Calculated properties

* fluorinated hexagonal (wurtzite) ZnO(101̄0) with a surface F density of 11.9 nm⁻², F atom (bonded to 2 Zn of the surface) of reacted XeF2 (split into FXe (on O) and F (on Zn)), coverage 0.75 × 10¹⁴ cm⁻²: PBEsol ΔSCF on r²SCAN+rVV10 geometries (remark: not checked against measurements; the surface is metastable, as it has a lower form; other products may be lower) ΔBE(F 1s) vs. F bonded to Xe in XeF₂(g) -0.92 eV
* gaseous Mo(C4H6)(CO), name: (butadiene)(carbonyl)molybdenum: binary-encounter-Bethe (BEB) theory on G0W0 levels//ωB97X-D3(BJ) (remark: not checked against measurements) total electron ionization cross section at 50 eV 20.8 Å², total electron ionization cross section at 70 eV 21.6 Å², total electron ionization cross section at 100 eV 20.9 Å², total electron ionization cross section at 200 eV 16.4 Å², total electron ionization cross section at 500 eV 9.62 Å², total electron ionization cross section at 1000 eV 5.83 Å²
* Al vacancy near the interface of pseudomorphic Al₀.₂₅Ga₀.₇₅N on GaN(0001), GaN (0001̄) N-face against Al₀.₂₅Ga₀.₇₅N, interface 2, 3.5 Å into Al₀.₂₅Ga₀.₇₅N, site bonded to 4 N: HSE06 (remark: one site in one model; a metastable level; the defect moves or rebonds away from this site; a broken-symmetry spin state; this method missed its lab check) (+2/+1) charge transition level above the VBM of GaN 0.96 eV, trap level (+2/+1) below E_C of GaN 2.25 eV, (+2/+1) charge transition level above the VBM of Al₀.₂₅Ga₀.₇₅N 1.21 eV, trap level (+2/+1) below E_C of Al₀.₂₅Ga₀.₇₅N 2.51 eV
* 4H-SiC(0001)/Al₂O₃ interface structure, Al atom (bonded to 3 O at 1.81 to 1.91 Å and 1 Al at 2.48 Å; 1.9 Å from the defect's centre; 5.0 Å into the amorphous Al2O3 from the interface at the C face (000-1) of 4H-SiC) at an O vacancy (charge 0; 5.3 Å into the amorphous Al2O3 from the interface at the C face (000-1) of 4H-SiC) in a stack: r²SCAN ΔSCF on HSE06 geometries (remark: atoms' shifts narrowly missed their lab check; one small model of the interface; the frozen core made Al's shifts 12% off in test molecules) aluminum 2p binding energy minus its average over the interior of the amorphous Al₂O₃ lacking the defect -0.86 eV
* monoclinic ZrO2 (space group P21/c), Y on Zr's site, charge 0, spin 1/2, about C1 symmetry, nucleus: O with 2 Zr at 2.17 to 2.19 Å and 1 Y at 2.37 Å, with the most spin: HSE06 (remark: a lower, rearranged state exists) smallest-magnitude principal value of the ¹⁷O hyperfine tensor 77.9 MHz, ¹⁷O A-tensor eigenvalue of intermediate magnitude 78.6 MHz, largest-magnitude principal value of the ¹⁷O hyperfine tensor -285 MHz, core spin-polarisation contribution to A_iso(¹⁷O) 103 MHz
* amorphous In-Ga oxide (In:Ga = 2:1), O atom (bonded to 2 In and 1 Ga at 1.87 to 2.10 Å) (the lower in coupling of 2 such), defect-free, quenched sample 6: r²SCAN with semicore states (remark: such values missed their lab check; a learned potential made the glass) oxygen-17 quadrupolar coupling C_Q 4.51 MHz
* an extra In atom in amorphous Ru46W28N26, relaxed from the largest voids, mean over sites: r²SCAN (remark: a learned potential made the glass) q_Bader(In) at the lowest-barrier saddle point 0.60 e, Bader atomic volume of In at the saddle point of the lowest-barrier jump 16.8 Å^3, In magmom at the transition state of the easiest hop 0 μ_B, closest-atom distance from In at the transition state of the lowest-barrier diffusion hop 2.44 Å
* a-Ga₂O₃, O atom (of a hydroxyl; neighbours Ga at 1.86 Å (which has 4 O), Ga at 1.95 Å (5 O); H at 1.009 Å; 1.01 Å from the defect) at an O vacancy holding two H (charge +2; as one H on metal and a hydroxyl; the missing O was bonded to 3 Ga; nearest metals Ga at 1.7 Å, Ga at 2.1 Å, Ga at 2.9 Å, Ga at 3.3 Å and Ga at 3.4 Å): r²SCAN (remark: such values missed their lab check; a learned potential made the glass) oxygen-17 quadrupolar coupling C_Q 5.36 MHz, η_Q 0.55
* zircon-type ZrSiO₄, pair made of a substitutional phosphorus impurity at the silicon site and an interstitial hydrogen atom, charge state -2: r²SCAN Bader partial charge q on one zirconium atom lying 3.3 Å from the defect center 2.71 e, Bader partial charge q on one oxygen atom lying 3.4 Å from the defect center -1.47 e, Bader partial charge q on one zirconium atom lying 4.1 Å from the defect center 2.68 e, Bader partial charge q on one oxygen atom lying 4.7 Å from the defect center -1.44 e
* bare Mo(110), surface Mo atom (bonded to 10 Mo, and to C of the adsorbate; 0.1 Å above the adsorbate-free surface's top heavy atom) beside intact adsorbed HCHO, coverage 0.89 per nm²: r²SCAN ΔSCF on r²SCAN+rVV10 geometries Mo 3d5/2 core-level binding energy relative to E_F (calibrated against one experimental peak) 227.78 eV, Mo 3d5/2 BE shift from the substrate signal -0.12 eV, ΔBE_initial(Mo 3d5/2) vs. substrate peak 0.00 eV, screening component of the substrate-referenced molybdenum 3d5/2 binding-energy shift -0.12 eV
* wurtzite AlN (space group #186), pair made of a substitutional hafnium impurity at the aluminum site and a substitutional titanium impurity at the aluminum site, charge 0, spin 1, about C1 symmetry, nucleus: Al with 4 N at 1.87 to 1.90 Å, 5.32 Å from the atom with the most spin: DD-PBE0 on HSE06 geometries ²⁷Al quadrupolar coupling constant -2.98 MHz, Voronoi spin population of the atom 0.005 electrons
* (110) face of bare tantalum, ordered monolayer of the carboxylic acid C12H22O2 (R-COOH → RCOO* + ½ H2, R = undec-10-enyl), 4.35 molecules/nm², 1 per cell: rev-vdW-DF2 (remark: this kind of calculation missed its lab check; a carboxylate has bent over, and binds through its carbon too) monolayer height, measured from the uncoated surface's highest atom to the molecules' highest atom with H omitted 13.0 Å
* cubic MgO (space group #225), pair made of a substitutional boron impurity at the magnesium site and a substitutional lithium impurity at the magnesium site, charge -1, spin 1/2, about Cs symmetry, nucleus: Mg with 6 O at 2.04 to 2.14 Å and 1 B at 2.51 Å, 2.51 Å from the atom with the most spin, mean of 2 alike: DD-PBE0 on HSE06 geometries (remark: the isotropic part lacks core polarization) A_iso(²⁵Mg) -3.17 MHz, anisotropic ²⁵Mg hyperfine coupling constant b (A∥ = a + 2b) -0.15 MHz
* a regular Hf-O bond near the interface of HfSiO4 on Si(001), 1.4 Å into the amorphous HfSiO4 from interface 1, the upper (001) face of Si against HfSiO4, total charge 0, reaction: Hf-O + H2 → Hf-H + H-O: r²SCAN (remark: one path at one site in one model; only H's modes are counted; not checked against measurements) change in forward barrier height due to zero-point energy, for hydrogen 0.114 eV, change in forward barrier height due to zero-point energy, deuterated 0.081 eV, ZPE(transition state) − ZPE(final state) for hydrogen -0.009 eV, ZPVE correction to the reverse reaction barrier with D -0.007 eV, ZPE correction to the reaction energy (H) 0.123 eV, ΔE_ZPE (reaction, D) 0.087 eV
* first transition state in the aqueous cleavage of the Si-O bond of Si(OSi(OH)3)F2-OSi(OH)3 (a cluster model of SiO2) by water (helped by H3PO4), 3 further explicit waters, etchant at 1 mol/L, associative path; at this point: Si-O forms: ωB97M-V/SMD//B3LYP-D4 Wiberg index of the scissile Si–O bond to the leaving group 0.72, IAO charge on the central Si atom 2.03 e, IAO-derived partial atomic charge on the O being displaced -1.01 e, Wiberg index for the partially formed Si-O bond 0.22
* clean (0001) surface of ruthenium, band of the symmetric C-H stretch of CH2 bonded to O and Ru (one mode per cell) at the reacting site after the step OMe* → H2C=O* + H* (earlier: OMe is adsorbed alone), 1.0 nm² surface cell: PBEsol (remark: such values missed their lab check in r2SCAN+rVV10; the product may have lower forms) harmonic normal-mode frequency 2894 1/cm